Compound	Case	Functional	Remark	Result
zinc-blende GaAs	complex formed by a Si atom occupying an As lattice site and a vacancy on the As sublattice, charge +1, spin 1/2, about Cs symmetry, nucleus: As with 4 Ga at 2.45 to 2.48 Å, 2.46 Å from the atom with the most spin, mean of 2 alike	hybrid DFT (HSE06)	this charge is never the stable one	CQ(⁷⁵As) 26.9 MHz; EFG asymmetry parameter η 0.32; Voronoi spin population of the atom 0.040 electrons; PAW-sphere s spin population of the atom 0.002 electrons; integrated p spin density inside the atomic PAW sphere 0.017 electrons; integrated d spin density inside the atomic PAW sphere 0.001 electrons
2H-MoS2 (P63/mmc) with Se on 6.25% of the S sites (2.3×10²¹ cm⁻³)	bulk layered crystal, periodic array of neutral dopants, at the undoped r2SCAN+rVV10 lattice, no spin-orbit coupling	LAK on r2SCAN+rVV10 geometries	the same calculation in HSE06 missed its lab check	calculated ΔEg on doping (host-like band edges) -0.022 eV
amorphous ternary oxide containing gallium and zinc in a mole ratio of 1 to 2	O atom (bonded to 1 Ga and 3 Zn; to 1 Ga and 2 Zn without the defect; 2.96 Å from the defect) at interstitial H (charge -1; as H on metal; nearest metals Zn at 1.6 Å, Zn at 1.7 Å, Zn at 2.9 Å, Zn at 3.1 Å and Ga at 3.2 Å)	DFT (r2SCAN)	such values missed their lab check; a learned potential made the glass; usually not the lowest form at this charge	¹⁷O quadrupole coupling C_Q (eQV_zz/h) -3.87 MHz; EFG asymmetry parameter η 0.55
bare wurtzite ZnO(10-10)	surface Zn atom (bonded to 3 O, and to C of the adsorbate; level with the adsorbate-free surface's top heavy atom) beside the adsorbed product of the step AlMe3 → AlMe2* + Me*, coverage 0.75 per nm²	r2SCAN on r2SCAN+rVV10 geometries	the product may have lower forms	Bader effective charge of zinc in the ground state 1.23 e; net Bader charge of the core-ionized zinc atom, core-hole charge included 1.80 e